DFT results

According to r2SCAN with the gap of HSE06, with independent particles, TaZrONS₂ (P2₁) has a maximum refractive index over all polarization directions at a wavelength of 532 nm of 3.20.
According to r2SCAN with the gap of HSE06, with independent particles, GaLaN₂ (P2₁/c) has a maximum refractive index over all polarization directions at a wavelength of 532 nm of 2.70.